We ran transition-state theory on r2SCAN+rVV10 (no better than guessing on published processes) on the initial uptake of MoO2Cl2 with no inhibitor on amorphous WO3 surface (4.1 OH nm⁻²) representing the native oxide on W compared with the amorphous HfO2 surface (6.7 OH nm⁻²) (precursor supplied at 10 Pa) (remark: this method missed its lab check on sticking probabilities; first steps on ideal surfaces, not a film's selectivity; one patch of a glass that a learned potential made; the limits are for a further step that takes 1 s or no time; this approach missed its lab check on selectivity; uptake on oxidised W may be too low) and found that its lower limit of log10 of the uptake rate on oxidised W over that on HfO2 at 250 °C is -2.3, its lower limit of log10 of the uptake rate on oxidised W over that on HfO2 at 400 °C is -2.8, its lower limit of log10 of the uptake rate on oxidised W over that on HfO2 at 550 °C is -3.1, its upper bound on log10(r_ox-W/r_HfO2) at 250 °C is -0.5, its upper bound on log10(r_ox-W/r_HfO2) at 400 °C is -1.4 and its upper bound on log10(r_ox-W/r_HfO2) at 550 °C is -1.9.